Calculated properties

Crystal & System & Method & Remark & Result \\
\hline
V_O near the a-HfO2/1L-WSe2 interface & 2.0 Å from interface 2 in a-HfO2, coordinated by 3 Hf & TASK & one site in one model; the defect moves or rebonds away from this site; a lower structure may be missing; the same calculation in HSE06 missed its lab check & effective correlation energy U (charge +1) -2.49 eV \\
(O2)_i in amorphous In–Ga–Zn–O (In:Ga:Zn = 1:3:2) & void-adjacent site where it sits as triplet O2 in charge state 0, neither O bonded to a metal & HISS & a learned potential made the glass; not checked against measurements, and a related check on crystals missed; one site in one model & effective correlation energy U 0.10 eV \\
interstitial O2 molecule in a-InZnO with In:Zn = 2:1 & at a site beside a void where it rests at charge 0 as a triplet O2 molecule, with O bonded to Zn at 2.33 Å, and O bonded to Zn at 2.35 Å & HSE06 (relaxed in HSE06) & a learned potential made the glass; not checked against measurements, and a related check on crystals missed; one site in one model; includes a lasting rearrangement of the glass & effective correlation energy U 0.24 eV \\
threefold-coordinated Si atom bonded to two Si and one O near the interface in HfO2 on Si(001) with a nitrided SiO2 interlayer & 0.4 Å from the bottom SiO2/Si(001) interface (interface 4), on the Si side & DFT-HSE06 & one site in one model; this method failed its lab check & effective correlation energy U (charge 0) 0.85 eV \\
nitrogen incorporated in place of oxygen in a low-density amorphous InGaZnO4 network (mass density 5.24 g/cm³) & O site originally coordinated by Ga (1.91 Å), Zn (1.95 Å) and In (2.17 Å) & HSE06 (relaxed in HSE06) & a learned potential made the glass; not checked against measurements, and a related check on crystals missed; one site in one model & effective correlation energy U 0.68 eV \\
interstitial H near the interface of amorphous HfO2 on amorphous InGaZnO4 & 0.3 Å into the amorphous HfO2 from interface 1, bonded to 1 O at charge +1, bonded to 1 In + 1 Zn at charge -1 & DFT-r2SCAN & one site in one model; its depth differs with its charge; the same calculation in HSE06 missed its lab check & effective correlation energy U (charge 0) -4.78 eV \\
O-vacancy defect near the interface between SiO2 and Si(110) & 0.2 Å from interface 1 in a-SiO2, coordinated by 2 Si & TASK & one site in one model; not converged with the cell's size; the same calculation in HSE06 missed its lab check & effective correlation energy U (charge +1) -1.75 eV \\
N on O's site in amorphous In-Ga oxide (In:Ga = 3:1) & at an O site originally bonded to Ga at 1.97 Å, In at 2.12 Å, In at 2.19 Å, In at 2.32 Å & DD-PBE0 & a learned potential made the glass; not checked against measurements, and a related check on crystals missed; a single hole may be bound too weakly; one site in one model & effective correlation energy U 0.08 eV \\